{"compound": "underdense amorphous InGaZnO4 of density 5.53 g/cm³", "system": "O atom (bonded to 2 In, 1 Ga and 1 Zn; 3.23 Å from the defect) at an O vacancy holding one H (charge +1; as H on metal; the missing O was bonded to 3 Ga and 1 Zn; nearest metals Ga at 2.1 Å, Zn at 2.2 Å, Ga at 2.4 Å, Ga at 2.5 Å and Ga at 3.1 Å)", "method": "DFT-r2SCAN", "remark": "such values missed their lab check; a learned potential made the glass; the structure isn't a minimum in HSE06", "¹⁷O NMR quadrupolar coupling parameter C_Q [MHz]": 3.54, "EFG asymmetry parameter η": 0.88}